First-principles data

According to r2SCAN+rVV10, cubic TiAg3CsS4 (P-43m, no. 215) has an enthalpy of formation of -0.83 eV atom⁻¹.
According to DFT-r2SCAN, trigonal BiTe2 (P-3m1, no. 164) has a D_calc of 7.58 g/cc, an E_compound − E_competing phases of 136 meV atom⁻¹, an E_coh of 2.36 eV atom⁻¹ and a DOS at the Fermi level of 0.74 per eV per atom.
According to DFT-r2SCAN, rhombohedral ZrPdRa2O6 (R-3m, no. 166) has a D_calc of 8.12 g/cc, an E_compound − E_competing phases of 65 meV atom⁻¹ and an E_coh of 5.47 eV atom⁻¹.
At the r2SCAN+rVV10 level, rhombohedral K2CsP11 (R32, no. 155) shows a D_calc of 2.15 g/cc, an E_compound − E_competing phases of 32 meV atom⁻¹ and an E_coh of 3.33 eV atom⁻¹.
According to DFT-r2SCAN, cubic Mo2SrO6 (Fm-3m, no. 225) has a redness minus yellowness (a* − b*) of -7.
At the HSE06 with spin-orbit coupling level, tetragonal Sc4Ge2C (I4/mmm, no. 139) shows a HSE06+SOC band gap of 0.00 eV.
At the r2SCAN+U level, trigonal NiCdF6 (P312, no. 149) shows a modulus of rigidity of 22 GPa and a modulus of elasticity of 59 GPa.
At the r2SCAN, of the electrons alone, at long wavelengths level, rhombohedral Sn3CaRb2O8 (R-3m, no. 166) shows a real part of the refractive index of 1.745 and a birefringence of 0.215.